Simulation summary

[r²SCAN] tetragonal TiAu₄ in I4/m, no. 87: modulus of elasticity in shear = 44 GPa, tensile modulus = 121 GPa
[r²SCAN+rVV10] orthorhombic La₃SbN₂ in Pmmn, no. 59: volumetric mass density = 6.47 g/cm^3, E_compound − E_competing phases = 18 meV per atom, cohesive energy of the solid = 5.76 eV atom⁻¹
[r²SCAN+rVV10] trigonal Cr₃SeI₄Cl₃ in P3m1, no. 156: E_form = -0.98 eV atom⁻¹
[r²SCAN+U] trirutile LiFe₂F₆ in P4₂nm, no. 102: E_form = -2.74 eV atom⁻¹
[r²SCAN] cubic CaPd₃ in Pm3̄m, no. 221: volumetric mass density = 8.73 g/cm^3, E_compound − E_competing phases = 47 meV per atom, cohesive energy of the solid = 4.12 eV atom⁻¹, total density of states (TDOS) at E_F = 0.73 per eV per atom
[r²SCAN+DMFT at 600 K, paramagnetic] monoclinic Ca₂ScRuO₆ in P2₁/c, no. 14: largest DMFT instantaneous on-site magnetic moment (z component) = 2.68 μ_B, largest PM-state long-lived site magnetic moment along one axis calculated with DMFT = 2.37 μ_B
[r²SCAN] cubic Mg₁₆Al₁₃ in I4̄3m, no. 217: cell volume per atom = 19.5 Å3/atom
[LDA] cubic TaRe in Pm3̄m, no. 221, compare: elements: band gap calculated within the local density approximation = 0.00 eV